DFT results

underdense amorphous InGaZnO4 of density 4.75 g/cm³, O atom (bonded to 2 In and 1 Ga; 3.33 Å from the defect) at an O vacancy (charge +2; the missing O was bonded to 1 In, 1 Ga and 1 Zn; nearest metals In at 2.4 Å, Zn at 2.5 Å, Ga at 3.0 Å, Ga at 3.4 Å and Zn at 3.8 Å) by HSE06 on r²SCAN geometries (remark: such values missed their lab check; a learned potential made the glass; includes a lasting rearrangement of the glass) => nuclear quadrupole coupling constant C_Q of ¹⁷O 5.21 MHz